First-principles data

SiO2 (amorphous, surface OH: 4.1 nm⁻²), band of the rock of CH3 bonded to Si (mixed with the antisymmetric Si-C stretch of CH3 bonded to Si; the 3rd highest in wavenumber of 3 such; one mode per cell) at the reacting site after the step O-H* + SiMe3Cl → O-SiMe2Cl* + CH4, 1.5 nm² cell by DFT-PBEsol (remark: such values missed their lab check in r2SCAN+rVV10; one small patch, and a learned potential made the glass; the product may have lower forms) -> harmonic wavenumber 671 cm⁻¹
clean, 2×1-reconstructed (001) face of silicon, band of the Ge-H stretch of GeH bonded to three Si (one mode per cell) at the reacting site after the step SiH3CH3(g) → SiH2CH3* + H* (at neighbouring atoms of two dimers in one row (bare Ge and bare Ge)), 2.4 nm² cell by r²SCAN+rVV10 (remark: the product may have lower forms) -> harmonic wavenumber 2055 cm⁻¹, ν_anh (Morse estimate) 1974 cm⁻¹, harmonic vibrational frequency upon H-to-D isotopic substitution 1463 cm⁻¹
beta-Si3N4 (P63/m), B on Si's site, charge -1, Cs symmetry, local vibrational mode: the 2nd highest of 3, mostly of atoms other than the defect's B, in a phonon gap by HSE06 at r²SCAN's lattice (remark: its lab check passed, but had no case like this) -> harmonic wavenumber 796 cm⁻¹